compound & system & theory & remark & vertical ionization energy [eV] & adiabatic ionization energy [eV] & vertical electron affinity [eV] & adiabatic electron affinity [eV] & anion vertical detachment energy [eV] \\
\hline
gaseous TaCl4(Me-amd) & name: tetrachloro(N,N'-dimethylacetamidinato)tantalum & PBE0-D3(BJ)//ωB97X-D3(BJ) & not checked against measurements & 8.62 & 8.10 & 1.63 & 1.84 & 2.07 \\